| Compound | Space group | Functional | Remark | Result |
|---|---|---|---|---|
| TiNbRu2 | P4/mmm | AM05 | - | DOS within ~0.2 eV of E_F 0.998 states/eV per atom; average electron speed at the Fermi level 3.284 10⁵ m/s |
| Ba3Sr2SnS6 | C2 | r2SCAN+rVV10+SOC | doubtful | reciprocal of the direction-averaged inverse hole effective mass 1.337 m_e |